CHGNet 0.3.0 (machine-learned potential) run on MgSe3Te3Zn5 (P3m1) finished: lowest optical phonon at the zone centre (negative if imaginary) = 10.97 cm⁻¹
PBEsol run on ordered Si0.5Ge0.5 (P-3m1) finished: lowest optical phonon at the zone centre (negative if imaginary) = 52.69 cm⁻¹